LDA run on K2PbSnBi2 (P3m1) finished: volume = 36.2 Å^3/atom
LDA run on NbFeP (F-43m) finished: ΔHf = -0.89 eV/atom
HSE06 run on Ru4NiPdAl4 (Amm2) (remark: doubtful: the cell and its end members may not have kept one structure) finished: excess enthalpy over a mechanical mixture of I4mm Ru2NiAl2 and I4mm Ru2PdAl2 = 21.81 meV per atom
HSE06 run on CsAcOSe (R3m) finished: theoretical energy gap = 2.66 eV
PBEsol run on YAl2 (P6/mmm) finished: lowest optical phonon frequency at Γ (imaginary shown as negative) = 154.7 cm⁻¹
PET-OMat-S+D3(BJ) (machine-learned potential) run on In3GaTe2SeS (Cm) finished: ΔHf = -0.39 eV/atom
r2SCAN run on In2Al5As4Bi3 (R3m), +0.8% uniaxial strain along [1-100] finished: average strain perpendicular to the loading direction = -0.200 %
PBEsol+D3 run on AlB4N5 (I-4) (remark: doubtful: it includes the strain energy of another functional's geometry) finished: ΔHf = -1.26 eV/atom
PBE0-1/3 run on zinc-blende BN, -1% uniaxial strain along [111] finished: theoretical energy gap = 7.23 eV; vs measured: unstrained BN (zincblende, F-43m): band gap = 6.4 eV (300 K)
HSE06 run on Sc3Ru2Si (P4/mmm), on the lattice of Sc3Ru2Ga finished: DOS within ~0.2 eV of EF = 0.339 states/eV per atom
PBEsol run on Li2InScSe3S (P1) (remark: without LO-TO splitting) finished: ω_max(Γ) = 348 cm⁻¹
LDA run on LaIr2Ga2 (I4/mmm) (remark: doubtful: it includes the strain energy of another functional's geometry) finished: ΔHf = -0.70 eV/atom
PBEsol run on Au6As2O6SeS (R3), on the lattice of Ag6As2O6SeS finished: lowest optical phonon frequency at Γ (imaginary shown as negative) = 32.26 cm⁻¹
PBEsol run on Ca2BiIO6 (R3) finished: Debye characteristic temperature from elastic data = 317.6 K
r2SCAN run on ZrVNb2N4 (P3m1), on the lattice of ZrTaNb2N4 finished: ρab (phonon-limited, 300 K) = 39.05 uOhm cm, phonon-limited resistivity along the c axis at 300 K = 298.9 uOhm cm, electron-phonon coupling strength λ = 0.311, electron mean free path at 300 K = 6.130 nm
r2SCAN run on Zr2Pt2GeSi (R3m) finished: theoretical smallest direct gap = 1.797 eV